| crystal | symmetry | functional | result | lab value |
|---|---|---|---|---|
| CePd2As2 | I4/mmm | r2SCAN meta-GGA | ⟨q$_{Bader}$⟩(Ce) 1.60 e; ⟨q$_{Bader}$⟩(Pd) -0.33 e; ⟨q$_{Bader}$⟩(As) -0.47 e | - |
| 24R-SiC | R3m | r2SCAN meta-GGA | conduction-band effective mass parallel to the ab plane 0.33 m0; m$_{e}$* along c 45 m0 | SiC (6H, P63mc): electron mass = 0.42 m_e (in the basal plane), electron mass = 2 m_e (along c, M-L direction) |
| La$_{2}$AgAlTe$_{5}$ | Cmc2$_{1}$ | r2SCAN+rVV10 shifted to the HSE06 gap | refractive index in the long-wavelength limit 3.21; optical dielectric constant 10.3; n(589 nm) 3.75; static electronic birefringence 0.058; birefringence at 589 nm 0.168; direct optical absorption onset E$_{onset}$ at 1 μm⁻¹ 1.43 eV | - |
| dibarium silicide | Pnma | r2SCAN meta-GGA | Pugh's ductility index (B/G) 1.89; longitudinal wave speed c$_{L}$ 3.08 km/s; shear sound velocity 1.72 km/s; mean sound velocity v$_{m}$ 1.91 km/s; Θ$_{D}$ 168 K; theoretical minimum κ$_{L}$ 0.32 W m-1 K-1 | - |
| Y4C2SeS | P-6m2 | r2SCAN meta-GGA | Pugh's ductility index (B/G) 1.43; longitudinal wave speed c$_{L}$ 6.34 km/s; shear sound velocity 3.82 km/s; mean sound velocity v$_{m}$ 4.22 km/s; Θ$_{D}$ 465 K; theoretical minimum κ$_{L}$ 1.1 W m-1 K-1 | - |
| Rb$_{3}$Ac$_{3}$ZrO$_{8}$ | R-3m | r2SCAN meta-GGA | density of states effective mass for electrons 0.57 m0; effective density of states at the conduction band edge at 300 K 1.1e+19 cm⁻³; energy separation to the next conduction band 0.72 eV; hole eff. mass 1.3 m0; DOS effective mass m*$_{DOS}$ (holes) 2.4 m0; effective valence band density of states (300 K) 9.5e+19 cm⁻³ | - |
| Fr$_{2}$NaTiF$_{6}$ | C2/m | r2SCAN+U shifted to the HSE06 gap | refractive index in the long-wavelength limit 1.55; optical dielectric constant 2.40; n(589 nm) 1.56; static electronic birefringence 0.004; birefringence at 589 nm 0.004; Abbe number 76 | - |
| HfNbFeSi$_{2}$ | C2/m | r2SCAN meta-GGA | 11 component of the elastic stiffness tensor in Voigt notation 327 GPa; 12 component of the elastic stiffness tensor in Voigt notation 143 GPa; 13 component of the elastic stiffness tensor in Voigt notation 68.2 GPa; 22 component of the elastic stiffness tensor in Voigt notation 252 GPa; 23 component of the elastic stiffness tensor in Voigt notation 110 GPa; 33 component of the elastic stiffness tensor in Voigt notation 333 GPa | - |